With HSE06, we obtain for SrAl5 [F-43m] a calculated E_g of 0.00 eV.
With MS2, we obtain for Ta2Ru3Al [P4/mmm] a calculated E_g of 0.00 eV.
Calculations on ordered MnS0.25Te0.75 [R3m] with r2SCAN (remark: not the ground state) yield a largest on-site spin moment of 4.615 μB.
Calculations on In3Al2P3As2 [R3m] (at 6 GPa) with PBE0 (remark: without LO-TO splitting) yield a highest phonon wavenumber at q = 0 (without LO–TO splitting) of 480 cm-1.
With r2SCAN+D3(BJ), we obtain for LuAl2GaN4 [Pmm2] a calculated E_g of 2.69 eV.
Calculations on CsMgAs [P4/nmm] with r2SCAN yield a mean atomic volume of 31.1 Å³/atom.
With PET-MAD-S 1.6 (machine-learned potential), we obtain for RbCd4P2Bi [R-3m] a mean atomic volume of 28.1 Å³/atom.
With PBEsol, we obtain for Ba2Cd2As2O [I4/mmm] a lowest zone-centre optic mode frequency (negative when imaginary) of 38.43 cm-1.
With WC, we obtain for TiNH [F-43m] a calculated direct gap E_g,dir of 0.461 eV.
Calculations on TaNiAl [Imma] with rev-vdW-DF2 yield an electronic density of states near the Fermi level (within about 0.2 eV) of 0.926 states/eV per atom.
With HSE06, we obtain for Ti3In3Al2 [P-62m] (remark: without LO-TO splitting) a highest phonon wavenumber at q = 0 (without LO–TO splitting) of 324 cm-1.
Calculations on In5Al2As4Sb3 [R3m] with r2SCAN yield a mean atomic volume of 29.6 Å³/atom.